First-principles data

[DFT (PBE)] TiPtSi [#216]: formation energy from the elements = -0.92 eV/atom